Simulation summary

At the ωB97M-V//r²SCAN+rVV10 level, PH3 adsorbed on AlN(0001), with OH on three in four of the top Al atoms and H2O on the rest (coverage 1.00 per nm², intact) (remark: not checked against measurements; the slab has an unscreened polarization field; the surface is metastable, as it has a lower form) shows a ΔE_ads (negative means binding) of -0.23 eV. According to r²SCAN+rVV10, the band of the antisymmetric deformation of CH3 bonded to N (the higher in wavenumber of 2 such; 2 modes per cell) at the reacting site after the step SiMe3(NMe2) → SiMe3* + NMe2* on bare Rh(111) (1.0 nm² cell) (remark: such values missed their lab check in r2SCAN+rVV10; the product may have lower forms) has an intensity-weighted mean harmonic frequency of 1472 cm⁻¹ and a harmonic frequency ω of the deuterated analog (D for H) of 1059 cm⁻¹. At the rev-vdW-DF2 level, Ti(CH3)Cl(ads) on the mixed Si–Ti termination of C54-TiSi2(131) (unit cell edges a < b < c) shows a nearest surface Si distance from adsorbate Ti of 2.50 Å, a minimum Ti-Ti bond length between adsorbate and surface of 2.85 Å, a nearest surface Ti distance from adsorbate C of 2.30 Å, a nearest surface Ti distance from adsorbate Cl of 2.46 Å, a titanium–carbon bond length in the adsorbate of 2.17 Å and a length of the longest C-H bond within the adsorbed species of 1.12 Å. According to DFT (r2SCAN), Sb at the Σ5 (001) twist grain boundary in bcc Mo (one solute atom per 0.99 nm²) (remark: not checked against measurements) has a free surface segregation energy E_seg (bulk Mo substitutional reference, most stable site on either fracture surface, exothermic negative) of -3.70 eV. According to PBEsol on r²SCAN geometries, Cd_i in VN in P-6m2, no. 187 (remark: not checked against measurements; a structure wasn't relaxed in its final electronic state; it pushes an atom of V off its site) has a Cd defect formation energy (reference: elemental bulk Cd) of 15.87 eV. According to r²SCAN ΔSCF on r²SCAN+rVV10 geometries, a Zr atom (in Cl2Zr; bonded to 2 Cl, and to 3 O of the surface) of the adsorbed product of the step O-H* + O-ZrCl3* → (O)2ZrCl2* + HCl (earlier: ZrCl4 binds at O-H and loses Cl as HCl) on hydroxylated α-Al2O3 (0001) facet with bridge-bonded OH at a surface concentration of 15.3/nm² (coverage 0.73 per nm²) (remark: its lab check passed, but had no case like this; its calibration, in a metal, may not carry over; the product may have lower forms; less sure for a transition metal in a compound) has a Zr 3d5/2 BE (vs. E_vac of the adsorbate-free surface, one-point calibration to experiment) of 185.93 eV. According to PBEsol on r²SCAN+rVV10 geometries, a shorted capacitor of polar (Pca21) Hf0.5Zr0.5O2 (001) between RuAl(110) electrodes (8 cation planes thick, ordered alloy, CsCl-type RuAl strained to fit the film, abrupt single-domain model, polarization counted from cubic fluorite, with 1/2 O added for each outermost cation at its top interface, polarized toward the top interface) (remark: the same calculation in HSE06 missed its lab check) has an electron Schottky barrier height with polarization pointing away from the interface of 1.37 eV, a conduction-band offset from the electrode Fermi level (P toward the interface) of 1.43 eV, a hole barrier Φ_h at the interface with negative bound polarization charge of 2.67 eV and a φ_Bp at the interface where P points from the film into the electrode of 2.60 eV. According to DD-r²SCAN + one-dimensional multiphonon theory with HSE06 coupling, the N_O–Li_Zn center in InGaZnO4 in P2/m, no. 10 (with its cations ordered, on the O site with 2 Ga + 2 Zn neighbours at a mean 2.03 Å, net spin 2 μB at charge +2 and 1 μB at charge +1, in a metastable form at charge +1) (remark: one charge is never the lowest (negative U); one vibration describes it poorly; from an extrapolated curve; other routes probably dominate; such values missed their lab check badly, and real capture can be far faster) has a hole capture cross section by direct multiphonon emission at room temperature for the defect in charge state +1 of 3.1e-19 cm². At the hybrid DFT (HSE06) level, the N-on-O substitutional center near the interface of SiO2 with the polar basal planes of 4H-SiC (0.9 Å into the amorphous SiO2 from interface 1, the Si face, (0001), of 4H-SiC against SiO2, at a site bonded to 2 Si) (remark: one site in one model; its rebonding leaves an atom further out short of a bond; not converged with the cell's size; this method missed its lab check) shows a U_eff (q = +1) of 0.27 eV. At the r²SCAN molecular dynamics level, one impact of a neutral 25 eV Ar atom on hydroxylated m-HfO2(-111) (terminal OH 2.3 nm⁻², bridging OH 2.3 nm⁻²) with 4.6 nm⁻² of OH then replaced by Cl (incident along the normal, on a line that passes 0.71 Å from Cl 1.5 Å above the top and 0.86 Å from Hf 0.8 Å below the top, slab at 0 K, depths below the host's highest atom, negative above it) (remark: one trajectory, not a mean) shows a projectile kinetic energy E_k at time 1.2 fs of 25.01 eV, a projectile kinetic energy E_k at time 7.1 fs of 24.91 eV, a projectile kinetic energy E_k at time 13 fs of 23.93 eV, a projectile kinetic energy E_k at time 19 fs of 18.77 eV, a projectile kinetic energy E_k at time 24.2 fs of 10.71 eV and a projectile kinetic energy E_k at time 27.2 fs of 7.59 eV. At the DFT (r2SCAN) level, Si_Zn-doped MgZnO2 (Pmc2_1, 3.12% of Zn sites, 6.6×10^20 cm^-3) (ordered alloy, periodic array of neutral dopants, at the undoped r2SCAN lattice, no spin-orbit coupling) (remark: not checked against measurements) shows a Fermi energy above the conduction band edge for jellium doping of the pure host to the same electron density of 1.101 eV. At the r²SCAN+rVV10 level, HfO2 (polar orthorhombic, No. 29) doped with Mg and Ta on 3.12% and 6.25% of the cation sites respectively (stress-free, one quasi-random Hf29Ta2MgO64 cell, single domain, axis 1 the long one and 3 along the polarization as counted from fluorite) (remark: not checked against measurements) shows a stiffness matrix element C44 of 96 GPa, a stiffness matrix element C55 of 96 GPa and a stiffness matrix element C66 of 137 GPa. According to DFT (r2SCAN), a Zn atom (bonded to 5 O; 3.65 Å from the defect) at an O vacancy (charge +2; the missing O was bonded to 4 In; nearest metals In at 2.3 Å, In at 2.4 Å, In at 2.5 Å, In at 2.6 Å and Ga at 3.5 Å) in amorphous mixed oxide of indium, gallium and zinc in the atomic proportions 3:1:2 (remark: such values missed their lab check; a learned potential made the glass) has a ⁶⁷Zn quadrupolar coupling constant C_Q of 18.5 MHz and a quadrupolar asymmetry parameter η_Q of 0.61. According to r²SCAN+rVV10, polar orthorhombic ZrO2 (space group 29) with cation-site Er at 6.25% and compensating O vacancies on 1.56% of the O sublattice ((001) film at -2% biaxial strain, one quasi-random Zr30Er2O63 cell, uniform polarization reversal with the polar and spacer layers swapping roles) has an average anion displacement during polarization switching, measured against the cations of 0.553 Å and an effective charge per anion over the polarisation reversal path of -2.05 e. According to HSE06 at r²SCAN's lattice, the V_As–Be_Al center in zinc-blende AlAs in F-43m, no. 216 (charge +2, C3v symmetry) has an average distance between the defect Be and its 3 neighbouring As atoms in a supercell of 64 lattice sites sampled at a single k-point of 2.211 Å. According to r²SCAN+rVV10, a freestanding (0001)-oriented film of wurtzite GaN (P63mc, 6 cation layers thick) (2×2 cell, with 1 × (NH2⁻ added on the positive face and H⁺ added on the negative face) per 35 Å² cell) (remark: not checked against measurements; unsure, as the film's gap is nearly or fully closed in r2SCAN+rVV10; without spin, though a triplet is lower in r2SCAN+rVV10; it may have no barrier to the lower form; sensitive to the arrangement of H; only metastable) has a vacuum level offset ΔE_vac (positive polar face minus negative polar face) of -2.54 eV. At the r²SCAN+rVV10 level, the etch step (*Si)(*SiF)2SiF + Cl(g) → (*Si)(*SiF)SiClF + *SiF• (Cl• breaking the Si-Si chain bond) on Si(110), with one F on each top Si atom (1.25 nm² cell) (remark: this method missed its lab check on barriers; a barrierless path may exist; a lower path may exist; any barrier to the etchant's arrival is left out; other bonds change too; semilocal DFT tends to lower or remove radicals' barriers; the saddle covers only a later part of the step; the saddle may be that of another motion; without the halogen atom's spin-orbit coupling) shows a saddle-point energy relative to the separated-reactant asymptote of -0.15 eV. At the HSE06 ΔSCF level, a Si atom (bonded to 4 O at 1.56 to 1.77 Å; 2.6 Å from the defect's centre; 3.9 Å into the amorphous SiO2 from the interface) at an O vacancy (charge +2; 4.8 Å into the amorphous SiO2 from the interface) in a stack of non-crystalline Al2O3 layer over a non-crystalline SiO2 underlayer (remark: atoms' shifts narrowly missed their lab check; one small model of the interface; atoms move off their sites; the frozen core made Si's shifts 12% too large in test molecules) shows a ΔE_B(Si 2p) referenced to the average line position inside the a-SiO2 layer without the defect of 1.72 eV. At the rev-vdW-DF2 level, cyclo[C(CH3)CH2CH2CH2CH2] adsorbed on Hf/N-terminated HfN(100) shows a Bader charge on the adsorbate (net) of -0.71 e, an adsorbate-induced work function change, one adsorbate per 1.03 nm² of 0.15 eV and a wavenumber of the stiffest harmonic adsorbate mode of 2988 cm⁻¹. According to hybrid DFT (HSE06), the V_Ga–Be_Ga center in ZB GaAs (net spin 2 μB at charge -2 and 1 μB at charge -3) (remark: the pair isn't bound at some charges) has a triple acceptor level (3-/2-) above E_v of 0.67 eV and a triple acceptor level (3-/2-) below E_c of 0.68 eV. At the TASK level, missing O atom with 2 Cl atoms added, near the boundary of amorphous SiO2 on amorphous InGaZnO4 (1.3 Å into the amorphous InGaZnO4 from interface 1) (remark: one site in one model; shallow levels aren't counted; includes a wider rearrangement of the stack; its depth differs with its charge) shows a stable charge state q at E_F = E_V (amorphous InGaZnO4) of 2 e and a q(E_F = E_CBM), a-InGaZnO4 of 0.00 e. According to DFT (r2SCAN), an O atom (bonded to 2 In and 1 Ga at 1.84 to 2.06 Å) in amorphous indium-gallium oxide (1:5 In:Ga) (defect-free, quenched sample 4) (remark: such values missed their lab check; a learned potential made the glass) has a C_Q(¹⁷O) of 5.06 MHz and a quadrupolar asymmetry parameter η_Q of 0.28. At the r²SCAN ΔSCF level, an In atom (with a share of the trapped electrons; neighbours O at 2.18, 2.19, 2.20 and 2.30 Å; nearest metal In at 3.03 Å; 1.41 Å from the defect) at an O vacancy with one H 3.4 Å away (charge -1; as H on metal; the missing O was bonded to 1 In, 1 Ga and 2 Zn; the metals nearest to the vacant site are In at 1.4 Å, In at 2.1 Å, In at 2.1 Å, Zn at 3.0 Å and Ga at 3.4 Å) in amorphous mixed oxide of indium, gallium and zinc in the atomic proportions 4:2:3 (remark: not checked against measurements; a learned potential made the glass; metals trap two of the electrons, and in HSE06 such forms are almost never as stable as charge +1; without the cell's charged background, about 0.2 eV higher per unit of positive charge) shows an In 3d core-level binding energy shift relative to the In average in the defect-free film of -0.42 eV. According to DFT (r2SCAN), Rh_Mo in Mo2C in Pbcn, no. 60 (rich limits set by the pure elements or spontaneous vacancies, ignoring other compounds) (remark: not checked against measurements) has a solution energy of Rh under Mo-rich conditions, relative to bulk Rh of 0.90 eV and a solution energy of Rh under C-rich conditions, relative to bulk Rh of 0.65 eV. At the r²SCAN+rVV10 level, the reaction Si2H6(g) → SiH3* + SiH3* (dissociative adsorption; SiH3 goes to the In atom and SiH3 to the P atom) at two bonded surface atoms (bare In and bare P) on pristine (110) facet of InP (1.47 nm² cell) (remark: not checked against measurements) shows an adsorption energy E_ads of the reactant (negative = exothermic) of -0.63 eV and an energy of reaction from isolated reactants to product of -1.21 eV. According to r²SCAN ΔSCF, the Mg_Hf–La_Hf center in HfZrO4 in Pc, no. 7 (polar orthorhombic phase, Hf and Zr in alternate (001) planes, charge -1, atom: Mg with 7 O at 1.99 to 2.40 Å, part of the defect) (remark: such values missed their lab check, which had only other elements; the frozen core may make Mg's shifts 10 to 20% too large) has a Mg 2p core-level shift with respect to Mg_Hf in the -2 charge state of 0.12 eV, a Mg 2p initial-state CLS vs. Mg_Hf (q = -2) of 0.17 eV and a final-state relaxation contribution to the Mg 2p BE shift (reference: Mg on the Hf sublattice at charge -2) of -0.05 eV. At the HSE06 on r²SCAN geometries level, an O atom (bonded to 1 In and 3 Ga; 3.11 Å from the defect) at an O vacancy holding two H (charge +2; as one H on metal and a hydroxyl; the missing O was bonded to 3 Ga; nearest metals Ga at 1.8 Å, Ga at 2.3 Å, Ga at 2.7 Å, Ga at 3.0 Å and Ga at 3.0 Å) in amorphous In-Ga oxide (In:Ga = 1:2) (remark: such values missed their lab check; a learned potential made the glass; the sign means little, as η is near 1) shows a C_Q(¹⁷O) of -3.30 MHz. According to optB86b-vdW on r²SCAN geometries, vacancy-assisted diffusion of substitutional tin on titanium sites in Ti2CN in I4_1/amd, no. 141 (an ordered alloy) (remark: the same calculation in r2SCAN missed its lab check) has an E_a for diffusion at constant c_v of 4.04 eV. At the DFT-PBEsol level, randomly distributed Ru_Zr substitutional defects in ZrN in Fm-3m, no. 225 (12.0 per 100 lattice sites, or 24% of the Zr sites) shows a root mean square deviation (RMSD) of atomic positions from the lattice sites of 0.19 Å and a greatest principal strain in any simulation cell with respect to the perfect crystal of equal volume, uncertain by ≤2 points of 1.3 %. According to r²SCAN ΔSCF on r²SCAN+rVV10 geometries, a C atom (bonded to 3 H and C; C-C 1.50 Å) of intact adsorbed acetylacetone (enol) on hydroxylated wurtzite ZnO(0001), with 5.6 bridging OH per nm² (coverage 0.92 per nm²) (remark: not checked against measurements; the slab has an unscreened polarization field; at best metastable, as a reacted form is lower; a bond of the surface opens) has a C 1s core-level shift (CLS) referenced to the C atom bonded to 3 H and one C, 1.50 Å from the adjacent heavy atom, in an isolated acetylacetone molecule of -2.44 eV, an initial-state part of the C 1s shift (relative to C bonded to 3 H and C in gaseous Hacac, 1.50 Å from its heavy neighbour) of -1.10 eV and a final-state (screening) part of the C 1s shift (relative to C bonded to 3 H and C in gaseous Hacac, 1.50 Å from its heavy neighbour) of -1.34 eV. According to RPBE//rev-vdW-DF2, loss of CH2CHCH2 from adsorbed Ni(CH2CHCH2)2, giving Ni(CH2CHCH2)* and CH2CHCH2*, on Si-terminated NiSi2(111) already carrying 2.6 N(CH3)2 per nm² (1.15 nm² cell) has a transition-state energy referenced to the vapour-phase reactant of 0.39 eV and a TS energy shift, covered minus clean surface, gas-referenced of 1.84 eV. According to DD-RSH-CAM, Re_Zn in Zn4SeS3 in P-43m, no. 215 (an ordered alloy) has a zero-phonon line (ZPL) for electron capture at q = +2 of 2.74 eV, a lattice relaxation energy for electron capture by the +2 charge state of 0.28 eV, an average phonon energy ⟨ħω⟩ for electron trapping at a defect of charge +2 of 31 meV, a lower bound on the Huang–Rhys factor S for electron capture in charge state +2 of 9.2, a classical nonradiative multiphonon (NMP) barrier for electron capture in charge state +2 of 5.30 eV and an E_em (radiative e⁻ capture, initial charge +2) of 2.45 eV.